When a C–La defect pair (CAl–LaAl) in alpha-Al2O3 in R-3c is calculated with HSE06 (remark: C_Al–La_Al(+3) may not be converged; the host may rearrange around C_Al–La_Al(+3); shallow levels aren't counted), the highest stable charge state q_max is 3 e.
When a N atom occupying an O lattice site (NO) in SnTiO3 in P21/m (Wyckoff 2e, x = 0.31, y = 0.25, z = 0.39) is calculated with HSE06, the E(2+/3+) - E_VBM is 0.16 eV, the E_CBM - E(2+/3+) is 2.92 eV, the E(+/2+) - E_VBM is 0.27 eV, the E_CBM - E(+/2+) is 2.81 eV, the E(−/+) - E_VBM is 0.84 eV and the E_CBM - E(−/+) is 2.24 eV.
When the double perovskite MoCoBa2O6 (110) surface (outermost layer 2 O, subsurface Ba2CoMoO2, from the bulk band edges) is calculated with HSE06, the conduction band minimum below the vacuum level is 3.45 eV.
When the Li4O6 (110) surface in Cc (outermost layer 2 Li, subsurface O and, on the other side, outermost layer LiO, subsurface O, O and Li) is calculated with r2SCAN, the mean surface energy γ is 0.47 J m-2 and the isotropic part of the mean tensile surface stress is 0.1 N/m.
When vacancy-mediated O diffusion on the C sublattice in 4H-SiC in P63mc (charge state +2) is calculated with r2SCAN, the migration energy in the (0 0 1) plane is 4.14 eV, the highest saddle-point energy for solute jumps is 2.38 eV and the migration barrier ΔEm in all three dimensions (upper limit) is 5.08 eV.
We ran HSE06 on Al migration by the vacancy mechanism in ZnS in F-43m (zinc-blende, on Zn's site, paired with a vacancy of Zn, charge -1) and found that its energy barrier for three-dimensional migration is 1.51 eV and its highest saddle-point energy for solute jumps is 1.51 eV.
We ran r2SCAN on the InRhHfMg (101) surface in P4mm (outermost layer Mg, subsurface In) and found that its vacuum work function is 3.74 eV.
When the (10-12) surface of Zr3AlC2 MAX phase in P63/mmc (ending in half a plane of Al2C2 over Zr) is calculated with r2SCAN, the vacuum work function is 3.95 eV.
When the Hf2P2O12S (110) surface in Cc (outermost layer O, subsurface S, O, O, HfO, O, O and P and, on the other side, outermost layer O, subsurface HfO, O and O) is calculated with r2SCAN, the mean surface energy γ is 1.36 J m-2 and the isotropic part of the mean tensile surface stress is 0.7 N/m.
When the Bi2LaO4I (001) surface in P4/mmm (outermost layer a half layer of I, subsurface Bi, from the bulk band edges) is calculated with HSE06, the E_vac − E_VBM is 7.25 eV.
We ran r2SCAN with HSE06 band edges on a native O interstitial (O_i) in α-cristobalite GeO2 and found that its zero-phonon transition energy for hole capture by the q = -1 defect is 3.58 eV and its Franck–Condon shift for hole capture at charge -1 is 2.71 eV.
We ran HSE06 on a learned potential's paths on V_In migration in ordered In0.25Ga0.75N in Cm (ion charge: 3, path: the easiest) and found that its migration energy barrier is 1.29 eV.